Simulation summary

Within RPBE ΔSCF on r2SCAN+rVV10 geometries, a surface Mo atom (bonded to 10 Mo, and to Mo of the adsorbate; level with the adsorbate-free surface's top heavy atom) beside intact adsorbed Mo(NMe2)4 on bare Mo(110) (coverage 0.89 per nm²) (remark: its lab check passed, but had no case like this; partly dissociated, with a bond stretched by over 18%) is found to have a core-level Mo 3d5/2 binding energy (from the Fermi level, calibrated to one measured line) of 227.73 eV and a core-level Mo 3d5/2 binding-energy shift (relative to the substrate's own line) of -0.17 eV.